First-principles data

* dissociative electron attachment to gas-phase AlH2(SiH3) yielding AlH(SiH3)⁻ + H: PBE0-D3(BJ)//ωB97X-D3(BJ) (remark: not checked against measurements) thermochemical threshold energy at 0 K 1.87 eV